According to r²SCAN, Li2In2GeS6 (Cc) has a 46 component of the elastic stiffness tensor in Voigt notation of -1.7 GPa.

According to r2SCAN+U, TaCu<sub>6</sub>O<sub>8</sub> (F222) has a mean atomic volume of 12.7 Å³ per atom.

According to r2SCAN+U, MoNbRa<sub>2</sub>O<sub>6</sub> (Fm-3m) has a mean Bader charge on radium atoms of 1.62 e, a mean Bader charge on niobium atoms of 2.78 e, a mean Bader charge on molybdenum atoms of 1.99 e and a mean Bader charge on oxygen atoms of -1.34 e.

At the r²SCAN level, Pd<sub>2</sub>Sc<sub>7</sub>Se<sub>2</sub> (Imm2) shows a DOS at E<sub>F</sub> of 0.83 per eV per atom.

At the r2SCAN+rVV10 level, C6H8AgIN2 (P-1) shows a mean Bader atomic volume of silver of 21.5 Å³, a mean Bader atomic volume of carbon of 9.9 Å³, a mean Bader atomic volume of nitrogen of 14.6 Å³, a mean Bader atomic volume of hydrogen of 6.3 Å³ and a mean Bader atomic volume of iodine of 45.9 Å³.

According to r²SCAN, Zr10Ir3Pt3 (P-62m) has a 11 component of the elastic stiffness tensor in Voigt notation of 227 GPa, a 12 component of the elastic stiffness tensor in Voigt notation of 141 GPa, a 13 component of the elastic stiffness tensor in Voigt notation of 129 GPa, a 33 component of the elastic stiffness tensor in Voigt notation of 232 GPa and a 44 component of the elastic stiffness tensor in Voigt notation of 37.9 GPa.

According to r²SCAN, WTi (Pmmn) has an interband ε<sub>2</sub> at 3 eV of 19 and an interband ε<sub>2</sub> at 5 eV of 17.

At the r²SCAN level, AgLuCaS<sub>3</sub> (C2/m) shows a closest Ag–S contact distance of 2.46 angstrom, a closest Lu–S contact distance of 2.68 angstrom and a closest Ca–S contact distance of 2.90 angstrom.

At the HSE06 level, BiNa<sub>2</sub>RbF<sub>6</sub> (R3) shows a calculated bandgap of 6.32 eV.

According to r²SCAN, In<sub>2</sub>Pt<sub>3</sub>NiY<sub>2</sub> (P3m1) has an Y 4d contribution to N(E<sub>F</sub>) in states per eV per Y atom of 0.61, a Ni 3d contribution to N(E<sub>F</sub>) in states per eV per Ni atom of 0.60, a Pt 5d contribution to N(E<sub>F</sub>) in states per eV per Pt atom of 0.22, an In 5s contribution to N(E<sub>F</sub>) in states per eV per In atom of 0.045 and an In 5p contribution to N(E<sub>F</sub>) in states per eV per In atom of 0.77.

At the r²SCAN level, Zr3Ni2RhGa3 (P-62m) shows a bare intraband plasma frequency ħω_p of 2.77 eV, a lowest bare plasma energy over all polarisations of 1.21 eV, a lowest plasmon frequency of 16.41 eV, a solar absorptance of an opaque sample of 47 %, a T<sub>vis</sub> of a 10 nm film of 16 % and a width of the hyperbolic frequency range of 0.14 eV.

At the r2SCAN+U+rVV10 shifted to the HSE06 gap level, CrZnTlCl<sub>6</sub> (P312) shows a threshold energy for direct absorption of 1 per micrometer of 3.54 eV, a calculated blueshift of the absorption onset from the bandgap of 0.19 eV, a threshold energy for direct absorption of 10 per micrometer of 3.65 eV, a direct contribution to the absorption coefficient at 589 nm of 0.00 per μm and an ideal solar cell efficiency η (thickness L = 0.5 μm, direct absorption) of 1.1 %.

According to r2SCAN+rVV10, HfHgSe<sub>2</sub> (R3m) has an energy separation ΔE to the next valence band of 1.92 eV.

At the r2SCAN shifted to the HSE06 gap level, Pd<sub>2</sub>AgO<sub>3</sub> (P-3m1) shows a calculated blueshift of the absorption onset from the bandgap of 0.34 eV, a threshold energy for direct absorption of 10 per micrometer of 1.94 eV, a direct contribution to the absorption coefficient at 589 nm of 21 per μm and an ideal solar cell efficiency η (thickness L = 0.5 μm, direct absorption) of 23.7 %.

According to r2SCAN+rVV10 shifted to the HSE06 gap, C<sub>8</sub>H<sub>10</sub>CuN<sub>6</sub>S<sub>2</sub> (P-1) has a refractive index for 589 nm light polarised at an angle of 29° to the a-axis of 1.67, a refractive index at 589 nm at 49° to the c axis of 1.87 and a refractive index for 589 nm light polarised at an angle of 24° to the b-axis of 1.99.

According to r²SCAN, Rh<sub>3</sub>Er<sub>2</sub>Ge (R-3m) has an interband ε<sub>2</sub> at 0.5 eV of 33, an interband ε<sub>2</sub> at 0.75 eV of 40, an interband ε<sub>2</sub> at 1 eV of 34, an interband ε<sub>2</sub> at 1.25 eV of 33, an interband ε<sub>2</sub> at 1.5 eV of 31 and an interband ε<sub>2</sub> at 2 eV of 24.